r2SCAN predicts that monoclinic ordered Cu₂HgSnSe₀.₅S₀.₅Te₃ (space group Cm) has an energy of mixing from Cu2HgSnSeTe3 and Cu2HgSnSTe3 in the Cm structure of 0.725 meV/atom.